First-principles data

| compound | system | functional | remark | vacancy-assisted diffusion activation energy measured from the Hf self-diffusion value (difference of migration barriers, less the binding to the vacancy) [eV] |
|---|---|---|---|---|
| substitutional ruthenium on an hafnium site in a-Hf41Si11N48 | averaged over sites | r²SCAN | not checked against measurements; a learned potential made the glass; the electronic state varies in some hops; some hops differ from the host atom's; some hops don't start from their lowest state; sites were chosen for an easy hop of the host's atom | -0.09 |